Simulation summary

Al (Fm$\bar{3}$m, no. 225), freestanding [110]-oriented nanowire, 0.66 nm in diameter,, 6 atoms in one repeat length / r²SCAN / bond deficit of the ideal cut normalised to the bulk bond count (r$_{cut}$ = 3.38 Å): 39 % / fraction of atoms with CN < CN_bulk in the ideal bulk-truncated structure: 100 %
MoP (P$\bar{6}$m2, no. 187), freestanding [2$\bar{1}$$\bar{1}$0]-oriented nanowire, 1.21 nm in diameter,, 26 atoms per unit cell, composition Mo$_{13}$P$_{13}$ / r²SCAN / bond deficit of the ideal cut normalised to the bulk bond count (r$_{cut}$ = 2.94 Å): 19 % / fraction of atoms with CN < CN_bulk in the ideal bulk-truncated structure: 54 %
CoAl (Pm$\bar{3}$m, no. 221), freestanding [111]-oriented nanowire, 1.06 nm in diameter,, 38 atoms per unit cell, composition Al$_{19}$Co$_{19}$ / PBEsol / bond deficit of the ideal cut normalised to the bulk bond count (r$_{cut}$ = 2.93 Å): 23 % / fraction of atoms with CN < CN_bulk in the ideal bulk-truncated structure: 63 %
TiSi (Pnma), free-standing 0.82 nm diameter [001] nanowire, 18 atoms per repeat, as Ti9Si9 / r²SCAN / bond deficit of the ideal cut normalised to the bulk bond count (r$_{cut}$ = 3.08 Å): 28 % / fraction of atoms with CN < CN_bulk in the ideal bulk-truncated structure: 89 %
NiAl (Pm-3m), free-standing 0.94 nm diameter [110] nanowire, 24 atoms per repeat, as Al12Ni12 / r²SCAN / bond deficit of the ideal cut normalised to the bulk bond count (r$_{cut}$ = 2.97 Å): 27 % / fraction of atoms with CN < CN_bulk in the ideal bulk-truncated structure: 75 %
Mo$_2$N (I4$_1$/amd, no. 141), freestanding [001]-oriented nanowire, 0.48 nm in diameter,, 12 atoms per unit cell, composition Mo$_8$N$_4$ / r²SCAN / bond deficit of the ideal cut normalised to the bulk bond count (r$_{cut}$ = 2.51 Å): 33 % / fraction of atoms with CN < CN_bulk in the ideal bulk-truncated structure: 100 %
Au (Fm$\bar{3}$m, no. 225), freestanding [100]-oriented nanowire, 0.87 nm in diameter,, 14 atoms in one repeat length / r²SCAN / bond deficit of the ideal cut normalised to the bulk bond count (r$_{cut}$ = 3.5 Å): 33 % / fraction of atoms with CN < CN_bulk in the ideal bulk-truncated structure: 86 %
Al$_3$Sc (Pm$\bar{3}$m, no. 221), freestanding [110]-oriented nanowire, 1.16 nm in diameter,, 36 atoms per unit cell, composition Al$_{27}$Sc$_9$ / r²SCAN / bond deficit of the ideal cut normalised to the bulk bond count (r$_{cut}$ = 3.47 Å): 22 % / fraction of atoms with CN < CN_bulk in the ideal bulk-truncated structure: 67 %